Task: estimate the HISS+SOC result for MgPt2Al in I4/mmm (on the lattice of MgPt2In).
Answer: electronic density of states near the Fermi level (within about 0.2 eV) 0.177 states/eV per atom and avg. Fermi velocity v<sub>F</sub> 12.96 10⁵ m/s